Crystal; Symmetry; Functional; Result
NaTlSO4; #159; r2SCAN; "m* of holes parallel to the (001) plane 10 m_0; hole effective mass along c 1.8 m_0"
NaU(SO4)2·H2O; #154; r2SCAN+U; "depth of the opposite-spin VBM below the overall VBM 3.80 eV; onset of opposite-spin states above the bottom of the conduction band 0.10 eV"